Computed values

## Ca2SF2 (P-3m1)
HSE results
theoretical Eg (direct): 4.80 eV

## K₂S(111) [Fm3̄m]/CdTe(110) [F4̄3m] stack
r²SCAN+rVV10 with HSE06 band edges results
valence band discontinuity ΔEv (positive if higher in the film): 0.725 eV
conduction band discontinuity ΔEc (positive if higher in the film): 2.79 eV

## SnO(001) [P4/nmm]/BaI₂(100) [Pnma] interface
r²SCAN+rVV10 results
work of separation (WoS): 0.197 J m⁻²
shortest film–substrate distance: 3.87 angstrom
dipole-induced potential shift at the interface: -0.0120 eV

## In0.1875Al0.6875Ga0.125P/AlP on GaP(110)
HSE06 + spin-orbit coupling results
conduction band discontinuity ΔEc (positive if higher in the second layer): -0.0492 eV
valence band discontinuity ΔEv (positive if higher in the first layer): 0.314 eV
theoretical band gap of the first layer: 1.93 eV
theoretical band gap of the second layer: 2.19 eV

## Yb(110) [Fm3̄m]/CdTe(110) [F4̄3m] interface
r²SCAN+rVV10 results
remark: this method failed a lab check: work of separation
work of separation (WoS): 1.84 J m⁻²

## Im-3m Na(110) on Fm-3m RbI(100), fit 3
r²SCAN+rVV10 results
shortest film–substrate distance: 3.43 angstrom
dipole-induced potential shift at the interface: 0.899 eV

## Pm-3m ErMg(110) on I4/mcm Pt3Ge(211)
r²SCAN+rVV10 results
work of separation (WoS): 4.23 J m⁻²
shortest film–substrate distance: 2.53 angstrom
ΔΦ (film relative to the substrate): -1.52 eV

## Ta₂O₅(100) [C2/c]/Ba₃P₂O₈(0001) [R3̄m] interface
r²SCAN+rVV10 results
work of separation (WoS): 0.419 J m⁻²
shortest film–substrate distance: 2.95 angstrom
dipole-induced potential shift at the interface: 0.284 eV

## Ag(001) coating on Sc₂O₃(110)
r²SCAN+rVV10 results
remark: this method failed a lab check: a work of adhesion's change between two substrates
interfacial cleavage energy: 0.840 J m⁻²
adhesion energy Wad (capped at twice the metal's surface energy): 0.840 J m⁻²
contact angle θ: 111 deg

## Ta₃In (No. 223)
r²SCAN+rVV10 results
mean atomic volume: 18 A^3/atom

## Al(100) [Fm3̄m]/Fe₄N(100) [Pm3̄m] interface
r²SCAN+rVV10 results
work of separation (WoS): 4.09 J m⁻²
shortest film–substrate distance: 2.43 angstrom
ΔΦ (film relative to the substrate): 0.190 eV

## PbS(100) [Fm3̄m]/Li₃P(101̄1) [P6₃/mmc] interface, coincidence cell 2
r²SCAN+rVV10 results
work of separation (WoS): 0.891 J m⁻²
shortest film–substrate distance: 2.38 angstrom
dipole-induced potential shift at the interface: 1.13 eV

## P63/mmc Er(0001) on Imma Zn2SnO4(101) [spinel (111)]
r²SCAN+rVV10 results
remark: this method failed a lab check: work of separation
work of separation (WoS): 3.75 J m⁻²

## RbLaSe₂(0001) [R3̄m]/MoSe₂(0001) [P6₃/mmc] stack
r²SCAN+rVV10 with HSE06 band edges results
valence band discontinuity ΔEv (positive if higher in the film): 0.988 eV
conduction band discontinuity ΔEc (positive if higher in the film): 2.46 eV

## P63cm YInO3(10-10) on P42/ncm AuI(001)
r²SCAN+rVV10 results
work of separation (WoS): 0.340 J m⁻²
shortest film–substrate distance: 3.04 angstrom
dipole-induced potential shift at the interface: -0.0889 eV

## TiN(100) [Fm3̄m]/VN(100) [Fm3̄m] interface
r²SCAN+rVV10 results
work of separation (WoS): 3.04 J m⁻²
shortest film–substrate distance: 2.03 angstrom
ΔΦ (film relative to the substrate): -0.969 eV

## (201)-oriented Ca₂Hg surface (No. 62)
r²SCAN results
work function: 2.8 eV

## Ba₀.₅Pb₀.₅ZrO₃/PbHfO₃, coherently strained to (001)-oriented Ba₀.₅Pb₀.₅ZrO₃
a dielectric-dependent hybrid + spin-orbit coupling results
remark: this method failed a lab check: barrier for electrons
conduction band discontinuity ΔEc (positive if higher in the second layer): -1.09 eV

## Nb2Ni2Si3 (Cmcm)
r²SCAN results
magnetic moment per atom: 0.0 μB per atom

## RbErO₂(101̄4) [R3̄m]/La₂Hf₂O₇(110) [Fd3̄m] stack
r²SCAN+rVV10 with HSE06 band edges results
remark: 4f levels left out
valence band discontinuity ΔEv (positive if higher in the film): 1.01 eV
conduction band discontinuity ΔEc (positive if higher in the film): 0.197 eV

## Fd-3m CoCr2O4(100) on F-43m GaAs(100)
r²SCAN+rVV10 results
shortest film–substrate distance: 1.89 angstrom
dipole-induced potential shift at the interface: 0.265 eV

## AlSb(110) [F4̄3m]/TiO₂(110) [P4₂/mnm] interface
r²SCAN+rVV10 results
work of separation (WoS): 0.536 J m⁻²
shortest film–substrate distance: 1.77 angstrom
dipole-induced potential shift at the interface: -0.559 eV

## NaCl(100) [Fm3̄m]/NaInS₂(101̄4) [R3̄m] interface
r²SCAN+rVV10 results
work of separation (WoS): 0.595 J m⁻²
shortest film–substrate distance: 2.78 angstrom
dipole-induced potential shift at the interface: -0.425 eV

## Ti₂InN(0001) [P6₃/mmc]/Zn₂SnO₄(101) [Imma] [spinel (111)] interface
r²SCAN+rVV10 results
remark: this method failed a lab check: work of separation
work of separation (WoS): 2.82 J m⁻²